crystal  symmetry  method  formation energy from the elements [eV per atom]
Cu29Se16  Pm  r2SCAN  -0.13
Mo2GaB2  P4/mbm  r2SCAN  -0.27
Mg7O40RhSn15Tl  Pm  HSE06  -1.80
CdSc2Te4  Fd-3m  r²SCAN+rVV10  -1.17
Cs2HgSiTe4  P-1  r²SCAN+rVV10  -0.68
C2O3Sc5  C2/m  r2SCAN  -2.41
Ba2O6PdTi  Fm-3m  r²SCAN+rVV10  -2.58
CdLaNbO7Ti  Imma  PBEsol  -2.80
CSc2Se  R-3m  r2SCAN  -1.38
AlInO3  P6_3/mmc  HSE06  -2.36
C4TaTi3  I4/mmm  r2SCAN  -0.97
Pd2Sr2Zn  Immm  r2SCAN  -0.61